| Formula | Symmetry | Case | Functional | Remark | Result |
|---|---|---|---|---|---|
| Co2AlSi | Fm-3m | (110) surface, 7.9 Å film | DFT (LDA) | doubtful: it includes the strain energy of another functional's geometry | γ_surf 1.9 J/m2 |
| Ge1 Lu2 O7 Si1 | Cm | - | DFT-PBEsol | - | CBM effective mass 0.43 m_0 |
| Mo1 Ta2 W1 | Fm-3m | - | MS1 | - | near-Fermi-level density of states (DOS, window half-width ≈ 0.4 eV) 0.729 states/eV per atom |
| In1 Na2 O4 Rh1 | P2/m | Pb_{Na} (site 1 of 2), 1 of 8 replaced | DFT-r2SCAN | - | unit-cell edge length a 5.493 Å; b-axis lattice constant 3.234 Å; length of lattice vector c 5.693 Å; average nearest-neighbor distance at the 6-coordinate dopant site 2.512 Å; relative change in volume per atom 3.404 % |
| Ag1 Ca2 | - | (10-10) thin film, film thickness ~7 Å | optB86b-vdW | - | workfunction 2.9 eV |
| Al1 Ir3 V2 | P4/mmm | Ge_{Al}, 1 of 4 replaced | rev-vdW-DF2 | doubtful: it includes the strain energy of another functional's geometry | energy of substitution 1.9 eV |
| Cd3 Se2 Te3 Zn2 | R3m | (11-20) slab, thickness t = 6.5 Å | DFT-PBEsol | - | VBM depth below vacuum 5.4 eV |
| Ba2 Ge1 P2 | P2_1/c | B_{Ge}, 1 of 8 replaced | DFT-r2SCAN | - | total magnetic moment per cell 1 Bohr magnetons; maximum site-projected spin moment 0.087 Bohr magnetons |
| Mo2 Ni1 Ru3 | P3m1 | (11-20) slab, thickness t = 4.1 Å | DFT-PBEsol | - | near-Fermi-level density of states (DOS, window half-width ≈ 0.2 eV) 1.226 states/eV per atom |
| Fe1 Ga1 Ge1 | Fddd | Si_{Ge}, 1 of 12 replaced | DFT-r2SCAN | doubtful | energy of substitution -0.2 eV |
| In4 Ir1 La1 | Pmma | (001) slab, thickness t = 22.3 Å | r2SCAN+SOC | - | near-Fermi-level density of states (DOS, window half-width ≈ 0.2 eV) 0.295 states/eV per atom |
| Nb6WPt | I4/mmm | neutral Nb-on-Pt antisite, 32-atom cell | DFT-r2SCAN | - | near-Fermi-level density of states (DOS, window half-width ≈ 0.4 eV) 0.789 states/eV per atom |
| O8 P1 V1 Y2 | I-4m2 | N_{O} (next to 1 P), 1 of 24 replaced | DFT-PBEsol | - | energy of substitution 5.2 eV |
| B2 Co3 Mn1 | Fmm2 | (110) slab, thickness t = 3.6 Å | HSE03 | - | total magnetic moment per atom 1.6 μ_B/atom |
| Hf2 N3 Na1 | P-3m1 | O_{N} (3-fold site), O doping level: 3.7% | GAM | - | computed widest gap in the density of states around E_F 1.868 eV; computed energy gap between occupied and unoccupied states 0.000 eV |
| Mg2Rh3In | Cmmm | neutral Mg-on-Rh antisite (next to 2 In and 6 Mg), 54-atom cell, from the pure elements | OFR2 | doubtful: it includes the strain energy of another functional's geometry | formation energy E_f 0.1 eV |
| calcium tin oxide (CaSnO3) | Pnma | (100) slab, thickness t = 5.7 Å | PET-OMat-S (machine-learned potential) | - | γ_surf 1.0 J/m2 |
| Ir5 Ru9 | P3m1 | - | DFT (LDA) | - | near-Fermi-level density of states (DOS, window half-width ≈ 0.4 eV) 0.888 states/eV per atom |
| Bi1 Ga16 Se15 | P3m1 | - | r2SCAN+D3(BJ)-ATM | - | computed energy gap between occupied and unoccupied states 0.000 eV |
| TiNi3 | I4/mmm | (100) surface, 3.5 Å film | DFT-r2SCAN | - | near-Fermi-level density of states (DOS, window half-width ≈ 0.2 eV) 1.087 states/eV per atom |
| Mg4 Se5 Zn1 | R3m | - | HLE17 | - | computed lowest direct band-gap energy E_dir 2.891 eV |
| Ag2 K1 Rb3 Sb2 | Pm | Ba_{K}, 1 of 4 replaced | DFT-HSE06 | - | computed widest gap in the density of states around E_F 1.601 eV; computed energy gap between occupied and unoccupied states 0.000 eV |
| Ir11 Mn1 Sn12 | P-31m | - | DFT-PBEsol | - | near-Fermi-level density of states (DOS, window half-width ≈ 0.4 eV) 0.501 states/eV per atom; near-E_F spin polarization -12.15 %; maximum site-projected spin moment 3.273 Bohr magnetons |
| osmium tetrachloride (OsCl4) | Cmmm | V_{Cl}⁰ (2-fold site), 30-atom supercell | DFT-PBEsol | - | total magnetic moment per cell 1 Bohr magnetons; maximum site-projected spin moment 2.058 Bohr magnetons |
| C2 Nb1 Ta1 Ti2 | P3m1 | Hf_{Ta} (site 1 of 2), Hf doping level: 12.5% | MS-B86bl | - | near-Fermi-level density of states (DOS, window half-width ≈ 0.4 eV) 0.719 states/eV per atom |
| C6 Hf8 Nb1 | C2/m | - | DFT-HSE06 | - | computed energy band gap 0.0 eV |
| HfPtGa | P-62c | Ta substituting for Hf, 1 in 12 | r2SCAN+D3(BJ)-ATM | - | energy of substitution 1.4 eV |
| Ra2ZrO4 | I4/mmm | - | DFT-PBEsol | - | m_h* (harmonic average over directions) 1.197 m_0; polycrystalline shear modulus in the Voigt-Reuss-Hill approximation 51.31 GPa; VRH Young's modulus 133.0 GPa; elastic tensor component C11 214.0 GPa; elastic tensor component C12 60.82 GPa |
| Rh3 W1 | Pmmn | - | r2SCAN+SOC | - | near-Fermi-level density of states (DOS, window half-width ≈ 0.2 eV) 0.805 states/eV per atom |
| Al5 Mn2 Ru1 | Imm2 | - | PET-OMat-S (machine-learned potential) | - | bulk modulus K 132 GPa |
| LaAu6Si2 | P4/mmm | In substituting for Si, 1 in 8 | DFT-PBEsol | - | near-Fermi-level density of states (DOS, window half-width ≈ 0.4 eV) 0.336 states/eV per atom |
| C3 Ge5 Si5 Sn3 | Pm | V_{Si}⁰ (site 2 of 5), 32-atom host supercell, chemical potentials taken from the elemental phases | DFT-r2SCAN | - | formation energy E_f 2.6 eV |